Computed values

formula & space group & case & method & work function [eV] \\
\hline
Sc₃AuO(2 1 1) & #140 & - & r²SCAN & 3.64 \\
Hf₂Ta₂Al₃(101̄3) & #191 & - & r²SCAN & 4.09 \\
Pd6Ag3Ge & P21/m & (10-1) surface & r²SCAN & 4.45 \\
Ru2Al3 & P-3m1 & (0001) surface & r²SCAN & 4.69 \\
Ta2V3Ge & P63/mmc & (10-10) surface & r²SCAN & 4.41 \\
La₃AgO(0 1 0) & #63 & - & r2SCAN+rVV10 & 2.89 \\
Ba₃ScTe₅(112̄0) & #193 & - & r2SCAN+rVV10 & 2.82 \\
NbPdSi & Pnma & (001) surface & r²SCAN & 4.22 \\
Li₂SrAl₂Sn₂(112̄6) & #166 & - & r²SCAN & 3.93 \\
Fe₄Pd₅(3 0 1) & #139 & - & r²SCAN & 4.70 \\
V₅B₆(1 3 1) & #65 & - & r²SCAN & 4.67 \\
Ti₄CN(1 1 1̄) & #14 & - & r²SCAN & 3.52 \\
CaRhAl(1 0 0) & #57 & - & r²SCAN & 2.52 \\
ThAl₄Si₂(0 2 1) & #65 & - & r²SCAN & 4.39 \\
Nd₂GaSe(0 1 0) & #63 & - & r2SCAN+rVV10 & 3.23 \\
In₃Sb₂Te(0 1 0) & #71 & - & r2SCAN+rVV10 & 4.58 \\